Computed values

According to rev-vdW-DF2, CH3C-covered Co(0001) (slab area 0.85 × 10⁻¹⁴ cm² per cell) (remark: a forced packing, past saturation) has a work function for an areal density of 11.8 adsorbates per nm² of 3.12 eV, a q_Bader per adsorbate (average, 11.8 nm⁻²) of -0.39 e, a work function for an areal density of 12.9 adsorbates per nm² of 2.97 eV and a q_Bader per adsorbate (average, 12.9 nm⁻²) of -0.38 e.